First-principles data

an M-phase (P21/c) HfO2 (011) film with 8 layers of metal ions and vacuum on both sides (each surface carrying 3 added HF per 37 Å²) was studied in one-shot HSE06 on r2SCAN+rVV10 orbitals and geometries (remark: not checked against measurements; sensitive to the arrangement of H), where its shift in bulk-based ionization potential from the bare-slab value (averaged over both surfaces) equals 1.46 eV.